the reaction HCl* → Cl* + H* on Si-terminated tetragonal MoSi2(112) precovered with 8.1 Cl per nm² (periodic surface cell of 1.24 square nanometres) was studied in harmonic transition-state theory on optB88-vdW//rev-vdW-DF2 (remark: the same calculation in rev-vdW-DF2 missed its lab check on clean surfaces' barriers; the surface itself rearranges; the layer has a lower arrangement that the search missed; counts from the reactant's rearranged layer; the top may be too high, as its layer is in a higher form than the reactant's; may include a further rebuilding of the surface), where its log10 of the reverse rate constant in s⁻¹ at 300 °C, per site at unit coverages equals 3.5.